At the SevenNet-l3i5+D3(BJ) (machine-learned potential) level, CsH2I (space group Pmmn) shows a cell volume per atom of 29.7 A^3/atom.
At the HSE06+BSE level, monoclinic B1 I1 Mg2 N2 (space group C2/c) shows a 589 nm refractive index with excitonic contributions included of 2.276.